[HISS] Si dangling bond (backed by three C) with added OH near the interface of SiO2 on the polar faces of 4H-SiC (model 2), at a depth of 0.8 Å in 4H-SiC, measured from interface 1 between its Si face (0001) and SiO2 (remark: one site in one model; shallow levels aren't counted; a lower structure may be missing; its depth differs with its charge): stable charge across the gap of 4H-SiC = 0.00 e